DFT results

When anti-PbCl2-type dirubidium telluride is calculated with GGA-PBEsol, the mean electronic relative permittivity is 4.093 and the long-wavelength refractive index (mean over directions) is 2.023.
We ran LDA on cubic LiTaIrAl (F-43m) (remark: doubtful) and found that its mean electronic relative permittivity is 21.49 and its long-wavelength refractive index (mean over directions) is 4.636.
We ran GGA-PBEsol on rhombohedral NaSnP (R3m) (remark: doubtful) and found that its mean electronic relative permittivity is 10.81 and its long-wavelength refractive index (mean over directions) is 3.288.
We ran GGA-PBEsol on Cs2Na2OAt2 (I4/mmm) (remark: doubtful) and found that its mean electronic relative permittivity is 3.782 and its long-wavelength refractive index (mean over directions) is 1.945.
We ran GGA-PBEsol on tetragonal ordered Mg0.4Cd0.6Se (I-4m2) (biaxially strained by +0.5% in the (001) plane) (remark: doubtful) and found that its mean electronic relative permittivity is 6.293 and its long-wavelength refractive index (mean over directions) is 2.509.
When brownmillerite Sr2In2O5 (Ima2) (-2.4% biaxial strain in the (100) plane) is calculated with GGA-PBEsol (remark: doubtful), the mean electronic relative permittivity is 4.291 and the long-wavelength refractive index (mean over directions) is 2.072.
We ran r²SCAN+D3(BJ)-ATM on LuScAl2O6 (R3) and found that its mean electronic relative permittivity is 3.886, its long-wavelength refractive index (mean over directions) is 1.971 and its birefringence (extraordinary less ordinary index) is -0.055.
We ran r²SCAN on rhombohedral LiLuSiCO6 (R3) and found that its mean electronic relative permittivity is 2.958, its long-wavelength refractive index (mean over directions) is 1.720 and its birefringence (extraordinary less ordinary index) is -0.136.
We ran r²SCAN on monoclinic SbOCl2Br (C2/m) and found that its mean electronic relative permittivity is 3.878 and its long-wavelength refractive index (mean over directions) is 1.969.
We ran GGA-PBEsol on trigonal GaAl5PAs5 (P3m1) (biaxially strained by +1.2% in the (0001) plane) (remark: doubtful) and found that its mean electronic relative permittivity is 9.959 and its long-wavelength refractive index (mean over directions) is 3.156.
When Ba3La4O9 (R3) is calculated with GGA-PBEsol, the mean electronic relative permittivity is 4.342, the long-wavelength refractive index (mean over directions) is 2.084 and the birefringence (extraordinary less ordinary index) is -0.016.
When Fr2CdTe2 (Ibam) is calculated with r²SCAN+D3(BJ)-ATM, the mean electronic relative permittivity is 4.484 and the long-wavelength refractive index (mean over directions) is 2.118.
We ran GGA-PBEsol on rhombohedral LiSbTe2 (R-3m) (remark: doubtful) and found that its mean electronic relative permittivity is 20.75 and its long-wavelength refractive index (mean over directions) is 4.555.
We ran GGA-PBEsol on orthorhombic ordered Mg0.25Zn0.75Se0.75Te0.25 (Amm2) (remark: doubtful) and found that its mean electronic relative permittivity is 7.099 and its long-wavelength refractive index (mean over directions) is 2.664.
We ran GGA-PBEsol on monoclinic LiAgAl2Te3Se (Cm) (remark: doubtful) and found that its mean electronic relative permittivity is 7.254 and its long-wavelength refractive index (mean over directions) is 2.693.
When Rb4TeHI (I4mm) is calculated with GGA-PBEsol, the mean electronic relative permittivity is 3.492, the long-wavelength refractive index (mean over directions) is 1.869 and the birefringence (extraordinary less ordinary index) is -0.010.